According to GGA-PBEsol, CoNiGaGe₂ (space group P3m1) has a shear modulus of elasticity of 53 GPa and an E of 143 GPa.

At the r²SCAN level, GdInO3 (space group P63cm) shows a shear modulus of elasticity of 62 GPa and an E of 163 GPa.

According to r²SCAN, Ba₈Hf₈O₂₃(O₂) (space group Pmmm) has a shear modulus of elasticity of 106 GPa and an E of 262 GPa.

At the r²SCAN level, Pt₂GeSi (space group P2₁/m) shows a shear modulus of elasticity of 68 GPa and an E of 180 GPa.

At the GGA-PBEsol level, Ca₃TeO₆ (space group R-3) shows a shear modulus of elasticity of 49 GPa and an E of 128 GPa.

At the GGA-PBEsol level, Y5NiBi2 (space group Pnma) shows a shear modulus of elasticity of 32 GPa and an E of 81 GPa.

At the r²SCAN level, Hf₃PdAl₂ (space group Fd-3m) shows a shear modulus of elasticity of 64 GPa and an E of 165 GPa.

According to r²SCAN, Ta₅Re₂Pt₂ (space group I4/mmm) has a shear modulus of elasticity of 119 GPa and an E of 309 GPa.

According to r²SCAN, Bi₂Mg₆O₉ (space group P-1) has a shear modulus of elasticity of 68 GPa and an E of 163 GPa.

At the r²SCAN level, Fe2TiSi (space group Cm) shows a shear modulus of elasticity of 106 GPa and an E of 264 GPa.

At the r²SCAN level, Hf₇SnO₁₆ (space group P2) shows a shear modulus of elasticity of 83 GPa and an E of 216 GPa.

At the r²SCAN level, YNi₃Al₄O₁₂ (space group Im-3) shows a shear modulus of elasticity of 145 GPa and an E of 361 GPa.